## Ca4PAsO [I4mm, #107]
r2SCAN results
remark: doubtful: two programs disagree under PBEsol
hole eff. mass (directional harmonic avg.): 0.422 m0